First-principles data

| crystal | space group | system | measured | method | result |
|---|---|---|---|---|---|
| Ta$_{3}$N | P6$_{3}$22, No. 182 | (11$\bar{2}$0) facet | - | r²SCAN | E$_{vac}$ − E$_{F}$ 4.8 eV |
| aurostibite (AuSb$_{2}$) | - | - | formation enthalpy = -19.5 kJ/mol (298 K) | r²SCAN | formation energy per atom -0.1 eV atom⁻¹ |
| CuTaS$_{3}$ | Pnma, No. 62 | (001) facet | - | r²SCAN | E$_{surf}$ 0.2 J/m2 |
| Lu$_{2}$ZrO$_{5}$ | Cmcm, No. 63 | - | - | r²SCAN | volume per atom 15 Å³ per atom |
| Ca$_{2}$La$_{3}$N$_{4}$ | C2/m, No. 12 | wavelength: 633, thickness: 10 | - | r²SCAN | absolute reflectance anisotropy between polarizations at 633 nm 11 points |
| KLaTe$_{2}$ | R$\bar{3}$m, No. 166 | - | - | r2SCAN+rVV10 | net magnetization 0.0 μB/atom |
| Cu$_{2}$SiS$_{3}$ | Cmc2$_{1}$, No. 36 | - | - | r²SCAN | maximum directional lattice thermal conductivity at room temperature from the Boltzmann transport equation with r2SCAN 6.46 W/mK |
| ordered MgGe$_{0.5}$Si$_{0.5}$N$_{2}$ | Pmn2$_{1}$, No. 31 | - | - | r2SCAN's bands fitted to HSE06's (with spin-orbit coupling) | energy gap E$_{g}$ of the band structure used, at the HSE06+SOC level 3.96 eV |
| RuGe$_{2}$ | C2/m, No. 12 | - | - | r²SCAN | net magnetization 0.0 μB/atom |
| Ba$_{3}$Zn$_{2}$P$_{4}$ | C2/m, No. 12 | - | - | HSE06 | formation energy per atom -1.0 eV atom⁻¹ |
| HfSiS | P4/nmm, No. 129 | - | - | r2SCAN, from the optical spectrum | ħω_p (Drude) 2.83 eV |
| NiTi$_{2}$O$_{5}$ | Cmcm, No. 63 | (100) facet | - | r²SCAN | E$_{surf}$ 0.9 J/m2 |